DFT results

amorphous gallium-germanium-antimony-sulfur (13 at.% Ga, 25 at.% Ge, 32 at.% Sb and 30 at.% S) was studied in r2SCAN with HSE06's shift (remark: a learned potential made the glass; this method failed a lab check: Tauc gap, between like materials), where its theoretical Tauc gap equals 0.605 eV. Within r2SCAN, amorphous Co51Fe29B20 (remark: a learned potential made the glass) is found to have a volumetric mass density of 7.962 g cm⁻³, a mean coordination number ⟨r⟩ of 12.3, an average bond distance of 2.432 Å and a formation energy per atom (E_form) of 0.0125 eV atom⁻¹. Within r2SCAN, amorphous Zr63Ti37 oxide (remark: a learned potential made the glass) is found to have a static dielectric constant of 25.0. amorphous Ta88Ti12 oxide was studied in r2SCAN with HSE06's shift (remark: a learned potential made the glass), where its theoretical Tauc gap equals 4.44 eV and its refractive index at 633 nm equals 2.167. Within r2SCAN, amorphous Si28.1Zr9.4O37.5N25 (remark: a learned potential made the glass) is found to have a static dielectric constant of 9.86. Within r2SCAN, amorphous Al47Sc29Ta24 oxide (remark: a learned potential made the glass) is found to have a formation energy per atom (ΔEf) of -3.238 eV atom⁻¹. Within r2SCAN+rVV10, amorphous Si0.493C0.507:H (27 at.% H, mass density 2.465 g cm⁻³) (remark: a learned potential made the glass) is found to have a modulus of elasticity of 211 GPa, an average bond distance of 1.898 Å, a formation energy per atom (E_form) of 0.0355 eV atom⁻¹ and a pressure of -1.5 GPa. Within r2SCAN, amorphous Si0.333C0.667:H (40 at.% H, mass density 2.395 g cm⁻³) (remark: a learned potential made the glass) is found to have a static dielectric constant of 7.08. Within r2SCAN+rVV10, amorphous Nb-doped TiO2 (9 cation % Nb) (remark: a learned potential made the glass) is found to have a volumetric mass density of 3.975 g cm⁻³, a modulus of elasticity of 110 GPa, an average number of nearest neighbors per cation of 5.57, an average bond distance of 1.932 Å and a formation energy per atom (E_form) of -3.24 eV atom⁻¹. Within r2SCAN with HSE06's shift, amorphous germanium-antimony-selenium (24 at.% Ge, 36 at.% Sb and 40 at.% Se) (remark: a learned potential made the glass; this method failed a lab check: Tauc gap, between like materials) is found to have a theoretical Tauc gap of 0.605 eV. Within r2SCAN+rVV10, amorphous P5Se51S44 (remark: a learned potential made the glass) is found to have a volumetric mass density of 3.190 g cm⁻³, a modulus of elasticity of 11.4 GPa, a mean coordination number ⟨r⟩ of 2.05, an average bond distance of 2.219 Å and a formation energy per atom (E_form) of 0.0784 eV atom⁻¹. amorphous germanium-antimony-tellurium-sulfur (10 at.% Ge, 7 at.% Sb, 70 at.% Te and 13 at.% S) was studied in r2SCAN+rVV10 (remark: a learned potential made the glass), where its volumetric mass density equals 5.303 g cm⁻³, its modulus of elasticity equals 19.9 GPa, its mean coordination number ⟨r⟩ equals 2.42, its average bond distance equals 2.694 Å and its formation energy per atom (E_form) equals 0.0226 eV atom⁻¹. amorphous silicon-carbon-oxygen-hydrogen (17 at.% Si, 27 at.% C, 6 at.% O and 50 at.% H, mass density 2.084 g cm⁻³) was studied in r2SCAN with HSE06's shift (remark: a learned potential made the glass; this method failed a lab check: refractive index), where its refractive index at 633 nm equals 1.971. amorphous Si30Te70 was studied in r2SCAN with HSE06's shift (remark: a learned potential made the glass), where its refractive index at 1550 nm equals 2.972. Within a learned potential, amorphous As24Si20Ge11.5Se44.5 is found to have a volumetric mass density of 3.777 g cm⁻³, a number density of atoms of 33.90 atoms/nm³ and an average coordination of 2.862. amorphous Ge34Ga15S51 was studied in HSE06 (remark: a learned potential made the glass), where its theoretical band gap (tail states excluded) equals 2.16 eV. Within r2SCAN+rVV10, amorphous Al-Si-Y-O (cation ratio Al:Si:Y = 48:27:25) (remark: a learned potential made the glass) is found to have a volumetric mass density of 3.490 g cm⁻³, a modulus of elasticity of 102 GPa, an average number of nearest neighbors per cation of 4.77, an average bond distance of 1.936 Å and a formation energy per atom (E_form) of -3.31 eV atom⁻¹. Within r2SCAN, cobalt-boron glass (88 at.% Co and 12 at.% B) (remark: a learned potential made the glass) is found to have a volumetric mass density of 8.590 g cm⁻³, a mean coordination number ⟨r⟩ of 12.4, an average bond distance of 2.447 Å and a formation energy per atom (E_form) of 0.0785 eV atom⁻¹. amorphous arsenic-tellurium-selenium (25 at.% As, 21 at.% Te and 54 at.% Se) was studied in r2SCAN+rVV10 (remark: a learned potential made the glass), where its volumetric mass density equals 4.787 g cm⁻³, its modulus of elasticity equals 17.0 GPa, its mean coordination number ⟨r⟩ equals 2.27, its average bond distance equals 2.498 Å and its formation energy per atom (E_form) equals 0.0216 eV atom⁻¹. Within r2SCAN with HSE06's shift, amorphous germanium-antimony-tellurium (24 at.% Ge, 8 at.% Sb and 68 at.% Te) (remark: a learned potential made the glass; this method failed a lab check: Tauc gap, between like materials) is found to have a theoretical Tauc gap of 0.560 eV. Within r2SCAN with HSE06's shift, amorphous Si-B-Ca-O (cation ratio Si:B:Ca = 48:27:25) (remark: a learned potential made the glass) is found to have a theoretical Tauc gap of 6.80 eV and a refractive index at 633 nm of 1.549. amorphous germanium-tellurium-selenium-sulfur (30 at.% Ge, 20 at.% Te, 18 at.% Se and 32 at.% S) was studied in r2SCAN+rVV10 (remark: a learned potential made the glass), where its volumetric mass density equals 3.905 g cm⁻³, its modulus of elasticity equals 18.5 GPa, its mean coordination number ⟨r⟩ equals 2.62, its average bond distance equals 2.382 Å and its formation energy per atom (E_form) equals -0.171 eV atom⁻¹. Within r2SCAN with HSE06's shift, amorphous Ta-Hf-La-Ge-O (cation ratio Ta:Hf:La:Ge = 56:27:12:5) (remark: a learned potential made the glass) is found to have a theoretical Tauc gap of 4.84 eV and a refractive index at 633 nm of 2.070. Within r2SCAN with HSE06's shift, amorphous Si29.9Al9.1Zr2.5O18.1N40.3 (remark: a learned potential made the glass) is found to have a theoretical Tauc gap of 3.86 eV and a refractive index at 633 nm of 1.972. amorphous antimony-selenium-sulfur (40 at.% Sb, 55 at.% Se and 5 at.% S) was studied in r2SCAN (remark: a learned potential made the glass), where its static dielectric constant equals 29.9. Within r2SCAN+rVV10, amorphous Hf33.8Lu3.6Sr2.4O30.1N30.1 (remark: a learned potential made the glass) is found to have a volumetric mass density of 9.726 g cm⁻³, a modulus of elasticity of 154 GPa, an average number of nearest neighbors per cation of 5.88, an average bond distance of 2.182 Å and a formation energy per atom (E_form) of -2.70 eV atom⁻¹. Within r2SCAN, amorphous Hf25Lu16O29.5N29.5 (remark: a learned potential made the glass) is found to have a static dielectric constant of 23.3. Within r2SCAN with HSE06's shift, amorphous germanium-silicon-selenium (33 at.% Ge, 17 at.% Si and 50 at.% Se) (remark: a learned potential made the glass) is found to have a refractive index at 1550 nm of 2.979. amorphous Si-Li-O (cation ratio Si:Li = 70:30) was studied in r2SCAN+rVV10 (remark: a learned potential made the glass), where its volumetric mass density equals 2.326 g cm⁻³, its modulus of elasticity equals 64.4 GPa, its average number of nearest neighbors per cation equals 3.90, its average bond distance equals 1.730 Å and its formation energy per atom (E_form) equals -2.87 eV atom⁻¹. amorphous Si0.308B0.231N0.462:H (35 at.% H, mass density 1.552 g cm⁻³) was studied in r2SCAN with HSE06's shift (remark: a learned potential made the glass; this method failed a lab check: refractive index), where its refractive index at 633 nm equals 1.688. Within HSE06, amorphous Si-Al-Y-O (cation ratio Si:Al:Y = 55:27:18) (remark: a learned potential made the glass) is found to have a theoretical electronic gap counting tail states of 5.56 eV. Within r2SCAN with HSE06's shift, amorphous silver-silicon-sulfur (15 at.% Ag, 27 at.% Si and 58 at.% S) (remark: a learned potential made the glass) is found to have a refractive index at 1550 nm of 2.188.